Computed values

surface site with coordination number 5 on α-AlF3(01-12), reaction Al(N2H4)* + 3 F* → Al vacancy + AlF3(N2H4)(g) at a top Al atom (originally bonded to 5 F), 1.92 nm² surface cell by ωB97M-V//r2SCAN+rVV10 (remark: not checked against measurements) => desorption energy of the etch product 6.13 eV
fluorinated α-Al2O3(0001), with 15.3 F per nm², reaction AlBr3* → Al vacancy + AlBr3(g) at a top Al atom (originally bonded to 3 O and 3 F), 1.37 nm² cell by r2SCAN+rVV10 (remark: not checked against measurements) => desorption energy of the etch product 1.01 eV
fluorinated wurtzite ZnO(10-10), with 11.9 F per nm², reaction Zn(TMEDA)* + 2 F* → Zn vacancy + ZnF2(TMEDA)(g) (TMEDA = tetramethylethylenediamine) at a top Zn atom (originally bonded to 4 F and 1 O), 1.34 nm² cell by rev-vdW-DF2//r2SCAN+rVV10 (remark: not checked against measurements; a state may be metastable; the surface is metastable, as it has a lower form) => desorption energy of the etch product 2.27 eV
chlorinated m-HfO2(-111), Cl areal density 9.2 × 10¹⁴ cm⁻², reaction HfI4* → Hf vacancy + HfI4(g) at a top Hf atom (originally bonded to 4 O and 3 Cl), 1.31 nm² surface cell by rev-vdW-DF2//r2SCAN+rVV10 (remark: not checked against measurements; includes the strain of a crowded layer; may include a rearrangement of the surface) => desorption energy of the etch product 1.22 eV
β-ZrF4(100) with one added ZrF4 unit, reaction Zr(acac)2* + 2 F* → ZrF2(acac)2(g) at the added Zr atom (originally bonded to 6 F), 1.54 nm² cell by HSE06-D3(BJ)//r2SCAN+rVV10 (remark: not checked against measurements) => desorption energy of the etch product 2.72 eV
β-ZrF4(-111), reaction Zr(acac)2* + 2 F* → Zr vacancy + ZrF2(acac)2(g) at a top Zr atom (originally bonded to 6 F), 1.80 nm² cell by rev-vdW-DF2//r2SCAN+rVV10 (remark: not checked against measurements) => desorption energy of the etch product 2.03 eV
fluorinated m-ZrO2(-111) with 18.0 F/nm², reaction ZrI2* + 2 F* → Zr vacancy + ZrF2I2(g) at a top Zr atom (originally bonded to already come out onto the surface, 6.4 Å from its site, and has 6 F), surface: rebuilt, cell area: 1.33 nm² by r2SCAN+rVV10 (remark: not checked against measurements; a state may be metastable; the surface has many rebuilt forms, and lower ones may exist; the surface is metastable, as it has a lower form) => desorption energy of the etch product 2.44 eV
amorphous HfF4, reaction Hf(HCOO)3* + F* → Hf vacancy + HfF(HCOO)3(g) at a top Hf atom (originally bonded to 6 F), 1.39 nm² surface cell by HSE06-D3(BJ)//r2SCAN+rVV10 (remark: not checked against measurements; one site of one small amorphous model) => desorption energy of the etch product 3.70 eV